Simulation summary

| crystal | system | theory | remark | adsorption energy prior to reaction (negative values indicate binding) [eV] | ΔE from infinitely separated reactants to infinitely separated products [eV] | ΔE_rxn from separated reactants to products still adsorbed on the surface [eV] | E_des of the gas-phase product [eV] |
|---|---|---|---|---|---|---|---|
| α-cristobalite SiO2(101) at a hydroxyl coverage of 4.9 nm⁻² (one OH per silanol Si) | reaction O-SiH2(NHtBu)* + N2O → O-SiH(NHtBu)(OH)* + N2 (oxidant's insertion; following O-H* + SiH2(NHtBu)2 → O-SiH2(NHtBu)* + tBuNH2; the grafted Si is bonded to one O of the surface), 1.63 nm² cell | HSE06-D3(BJ)//r²SCAN+rVV10 with a CCSD(T) cluster correction | not checked against measurements | -0.29 | -4.80 | -4.95 | 0.14 |